{"compound": "Gd₂AlGaO₆", "space_group": "Cm, monoclinic", "method": "MACE-MPA-0 (machine-learned potential)", "formation energy from the elements [eV per atom]": -2.9}
{"compound": "Zn2MnFe3O8", "space_group": "C2/m", "method": "PBE+U", "cell volume per atom [Å3/atom]": 11}
{"compound": "Si2GeSn", "space_group": "P-4m2", "system": "+2.4% biaxial strain in the (001) plane", "method": "LAK", "E(ε) − E(0) [meV per atom]": 11.26, "mean in-plane normal stress in the tension-positive convention [GPa]": 2.910}
{"compound": "TiNbGe2Si2", "space_group": "C2", "system": "+0.5% uniaxial strain along [100]", "method": "DFT (PBE)", "DOS within ~0.2 eV of E_F [states/eV per atom]": 0.275}